Simulation summary

crystal, system, functional, remark, plane-resolved DOS at E = E_F in cation plane no. 1 [per eV per cation], plane-resolved DOS at E = E_F in cation plane no. 2 [per eV per cation], plane-resolved DOS at E = E_F in cation plane no. 3 [per eV per cation], plane-resolved DOS at E = E_F in cation plane no. 4 [per eV per cation], plane-resolved DOS at E = E_F in cation plane no. 5 [per eV per cation], plane-resolved DOS at E = E_F in cation plane no. 6 [per eV per cation]
Pt(111)/Pca2_1-Hf₀.₅Zr₀.₅O₂(111)/Pt(111) junction in short circuit, "6 cation planes thick, ordered alloy, fcc Pt strained to fit the film, abrupt single-domain model, polarization counted from cubic fluorite, polarized from bottom to top, with one O vacancy just above cation plane 5 from the bottom (by its place in the cubic fluorite), on a site that is threefold in the bulk, one per 45 Å², neutral cell, planes counted from the interface that the polarization points away from", r2SCAN+rVV10, "not checked against measurements; an electrode reconstructed; the vacancy moved to another sort of site, and these values are for that one", 0.029, 0.0019, 0.00011, 0.00015, 0.0027, 0.048